MACE-MPA-0 (machine-learned potential) run on NaBaLaBr6 (P3) (remark: without LO-TO splitting) finished: highest Γ-point phonon frequency = 139 cm-1
PET-OMAD-S+D3(BJ) (machine-learned potential) run on potassium sodium copper selenide (KNaCu₂Se₂) (P3̄m1) (remark: without LO-TO splitting) finished: highest Γ-point phonon frequency = 225 cm-1
DFT-r2SCAN run on Cd3SSeTe (Cm) (remark: without LO-TO splitting) finished: highest Γ-point phonon frequency = 263 cm-1
PET-MAD-S 1.6 (machine-learned potential) run on In₅PAs₂Sb₂ (C2/m), shear strain of +4.5% between the [001] and [010] directions (remark: without LO-TO splitting) finished: highest Γ-point phonon frequency = 219 cm-1
DFT-PBEsol run on RuLiO3 (Pmmm) (remark: without LO-TO splitting) finished: highest Γ-point phonon frequency = 829 cm-1
DFT-PBEsol run on CaGeSeO₆ (P312) (remark: without LO-TO splitting) finished: highest Γ-point phonon frequency = 712 cm-1
DFT-PBEsol run on AgAl₄ intermetallic (I4/mmm) (remark: without LO-TO splitting) finished: highest Γ-point phonon frequency = 308 cm-1
SOGGA run on hafnium indium nitride (Hf₂InN) (R3̄m) (remark: without LO-TO splitting) finished: highest Γ-point phonon frequency = 556 cm-1
DFT-PBEsol run on ScMnNiPt intermetallic (F4̄3m), constrained to the ScMnRhPt lattice (remark: without LO-TO splitting) finished: highest Γ-point phonon frequency = 241 cm-1
DFT-r2SCAN run on Cd₂GaAl intermetallic (C2/m) (remark: without LO-TO splitting) finished: highest Γ-point phonon frequency = 195 cm-1
DFT-PBEsol run on cadmium silicon diphosphide chalcopyrite (remark: without LO-TO splitting) finished: highest Γ-point phonon frequency = 476 cm-1
DFT (LDA) run on MgAu₄Sn intermetallic (F4̄3m) (remark: without LO-TO splitting) finished: highest Γ-point phonon frequency = 262 cm-1
DFT-PBEsol run on InAlSTe (Pm), +0.5% biaxial strain in the (001) plane (remark: without LO-TO splitting) finished: highest Γ-point phonon frequency = 416 cm-1
DFT-HSE06 run on Lu₂Ru₃Pt intermetallic (R3̄m) (remark: without LO-TO splitting) finished: highest Γ-point phonon frequency = 264 cm-1
DFT-PBEsol run on VNi (Cmmm) (remark: without LO-TO splitting) finished: highest Γ-point phonon frequency = 308 cm-1
DFT-PBEsol run on Hg₂Zn₂STe₂Se (Pm) (remark: without LO-TO splitting) finished: highest Γ-point phonon frequency = 277 cm-1